Task: estimate the ωB97M-V//r2SCAN+rVV10 result for the reaction Al(acac)3* + 3 H* (on O) → Al vacancy holding 3 H + Al(acac)3(g) at a top Al atom (originally bonded to 3 O) on bare α-Al2O3(0001) (1.37 nm² cell) (remark: not checked against measurements; a state may be metastable; crowded by its periodic images).
Answer: E_des(etch product) 4.79 eV

Task: estimate the DFT-PBEsol result for chlorine incorporated on the aluminum sublattice in TaAl3 (I4/mmm) (Wyckoff position 2b (Al), D0_22 phase) (remark: not checked against measurements).
Answer: formation energy relative to the most stable Cl site in the extreme Al-rich limit, where a native defect has zero formation energy 2.70 eV, formation energy relative to the most stable Cl site in the extreme Ta-rich limit, where a native defect has zero formation energy 0.00 eV and relative formation energy of Cl (most stable site = 0) at chemical potentials midway between the two limits 1.20 eV

Task: estimate the DFT-HSE06 result for hydrogen at an interstitial site near the junction of monoclinic-phase HfO2(001) and amorphous SiO2 (inside the monoclinic HfO2 layer, 4.7 Å away from interface 1, 1-fold coordinated by O at charge +1 and 3-fold by Hf at charge -1) (remark: one site in one model).
Answer: net spin magnetic moment in charge state +1 0.00 μB, shortest bond length of the H atom, to O, charge state +1 0.963 Å and Q(H) from IAO analysis, charge state +1 0.37 e

Task: estimate the r2SCAN+rVV10 result for an S vacancy near the interface of a-HfO2 on ML MoS2 (1.5 Å into monolayer MoS2 from interface 2, site bonded to 3 Mo) (remark: one site in one model; shallow levels aren't counted; a broken-symmetry spin state).
Answer: stable charge state with the Fermi level at the VBM of monolayer MoS2 0.00 e and stable defect charge at E_C − E_F = 0 in 1L MoS2 -1 e